{"compound": "Al2CS", "space_group": "R3m", "system": "(11-20) surface, 5.1 Å film", "method": "DFT-PBEsol", "ionization energy [eV]": 4.46}
{"compound": "Li3LaBi2", "system": "(10-10)-oriented film, roughly 12 angstroms thick", "method": "hybrid DFT (HSE06)", "remark": "doubtful: the step to a band edge, which was taken from another method's bands, may not hold here", "ionization energy [eV]": 3.92}
{"compound": "Na2S", "system": "(111) film, about 11 Å thick, with Li for the outermost Na", "method": "HSE06@PBE", "ionization energy [eV]": 5.90}
{"compound": "MgPbO3(11-20) surface", "space_group": "R3c", "system": "10.8 Å slab", "method": "hybrid DFT (HSE06)", "ionization energy [eV]": 7.97}
{"compound": "ordered TlCl0.5Br0.5(11-20) surface", "space_group": "R-3m", "system": "6.8 Å slab", "method": "vdW-DF-C09", "ionization energy [eV]": 5.15}
{"compound": "TiO2(10-11) surface", "space_group": "P6222", "system": "7.8 Å slab", "method": "LAK", "ionization energy [eV]": 8.29, "experiment": "TiO2 (anatase, I41/amd): ionisation energy = 7.3 eV (valence band maximum relative to vacuum)"}
{"compound": "Sb2S3", "space_group": "C2/m", "system": "sheet, 1 layer", "method": "SCAN", "ionization energy [eV]": 6.30}
{"compound": "LuN(001) surface", "space_group": "Fm-3m", "system": "9.5 Å slab", "method": "DFT-PBE", "ionization energy [eV]": 3.27}
{"compound": "ordered CdSe0.5Te0.5(11-20) surface", "space_group": "P3m1", "system": "8.9 Å slab", "method": "DFT-PBEsol", "ionization energy [eV]": 5.59}
{"compound": "chalcopyrite CuGaSe2(110) surface", "system": "4.0 Å slab", "method": "RPBE", "ionization energy [eV]": 5.48}
{"compound": "hexagonal CdTe(11-20) surface", "system": "9.2 Å slab", "method": "SCAN", "ionization energy [eV]": 5.63, "experiment": "CdTe (F-43m): ionisation energy = 5.8 eV"}
{"compound": "InP", "system": "(110) film, about 8 Å thick", "method": "RPBE+D3", "ionization energy [eV]": 5.16}